DFT results

compound, system, method, remark, result
free-standing (111) slab of polar orthorhombic (Pca21) ZrO2 with 5 cation layers, "substitutions of 2 N for 3 O on both sides, 1 per 46 Å² cell on each, polar c-axis", r2SCAN+rVV10, the same calculation in HSE06 missed its lab check; it may have no barrier to the lower form; only metastable; the k-mesh can miss a band edge, bulk-referenced IP on the positive side of the polarization 7.19 eV; bulk-based ionization potential (IP) of the negative polar face 7.03 eV
free-standing (-101) slab of monoclinic (P21/c) HfO2 with 8 cation layers, with 1 × (3 O → 2 N) substitution on each surface per 35 Å² cell, HSE06 on r2SCAN+rVV10 geometries, this method missed its lab check; the k-mesh can miss a band edge, ionization energy (IE) from the bulk VBM to the mean vacuum level of the two faces 7.71 eV
a free-standing (111) film of 5 cation layers cut from polar orthorhombic (Pca21) Hf0.5Zr0.5O2, "polar axis c, Hf and Zr in alternate planes, with 2 × (OH⁻ added on the positive face and H⁺ added on the negative face) per 45 Å² cell", one-shot HSE06 on r2SCAN+rVV10 orbitals and geometries, this method missed its lab check; it may have no barrier to the lower form; sensitive to the arrangement of H; only metastable; the k-mesh can miss a band edge, bulk-referenced IP on the positive side of the polarization 6.51 eV; bulk-based ionization potential (IP) of the negative polar face 6.23 eV